Simulation summary

According to transition-state theory on r2SCAN+rVV10, the reaction O-VOCl2* + H2O → O-VOCl(OH)* + HCl (co-reactant's ligand exchange; following O-H* + VOCl3 → O-VOCl2* + HCl; the grafted V is bonded to one O of the surface) on silanol-terminated SiO2(101) in the α-cristobalite structure, αOH = 4.9 OH/nm² (single silanols only) (in-plane supercell area 1.63 nm²) (remark: this method missed its lab check on barriers; the products lie above the transition state) has a log10[k(300 °C)/s⁻¹], starting from the adsorbed state of 7.1 and a log10[k(400 °C)/s⁻¹], starting from the adsorbed state of 7.8. According to transition-state theory on rev-vdW-DF2//r2SCAN+rVV10, the reaction Ge2H6(g) → GeH3* + GeH3* (dissociative adsorption) at the two atoms of one dimer (bare Si and bare Si) on Si(001)-(2×1) with all other surface sites capped by Cl (in-plane supercell area 2.36 nm²) (remark: r2SCAN+rVV10 missed its lab check on barriers; a lower path may exist) has a log10[k(800 °C)/s⁻¹], starting from the adsorbed state of 8.7 and a log10[k(1000 °C)/s⁻¹], starting from the adsorbed state of 9.4.